Within r2SCAN+rVV10, a neutral Ge atom on Ga's site in H-passivated GaP(001) with a 2×2 reconstruction (every dimer bearing a single H, lateral cell area of 1.18 nm²) (remark: this method missed its lab check) is found to have a segregation energy from the tenth atomic layer to the second atomic layer (negative if favourable) of -0.46 eV, a segregation energy from the tenth atomic layer to the fourth atomic layer (negative if favourable) of -0.12 eV, a segregation energy from the tenth atomic layer to the sixth atomic layer (negative if favourable) of -0.04 eV and a segregation energy from the tenth atomic layer to the eighth atomic layer (negative if favourable) of -0.04 eV.